Computed values

With transition-state theory on r²SCAN+rVV10 (no better than guessing on published processes), we obtain for the initial uptake of bis(ethylcyclopentadienyl)ruthenium after the inhibitor butanal (100 Pa; a full layer wherever it stays) on bare Ru(0001) versus hydroxylated monoclinic ZrO2(-111), with 4.5 bridging OH per nm² (precursor at 10 Pa) (remark: this method missed its lab check on sticking probabilities; first steps on ideal surfaces, not a film's selectivity; this approach missed its lab check on selectivity; uptake on Ru(0001) is rough; uptake on ZrO2 is rough) a log10 of the uptake rate on Ru(0001) over that on ZrO2 (150 °C) of 9.7, a log10 of the uptake rate on Ru(0001) over that on ZrO2 (250 °C) of 2.7 and a log10 of the uptake rate on Ru(0001) over that on ZrO2 (350 °C) of 2.3.